Computed values

- reaction Ti(CH3CH(CH3)O)4(g) + 5 AlH3(N(CH3)3)(g) → TiAl(s) + 4 AlH2(CH3CH(CH3)O)(g) + 5 N(CH3)3(g) + 7/2 H2(g): r2SCAN+rVV10//rev-vdW-DF2 (remark: this method missed its lab check, putting depositions too far uphill) electronic reaction energy 4.49 eV, reaction free energy with each gas at 1 bar (200 °C) -0.42 eV, reaction free energy with each gas at 1 bar (300 °C) -1.35 eV, reaction free energy with each gas at 1 bar (400 °C) -2.28 eV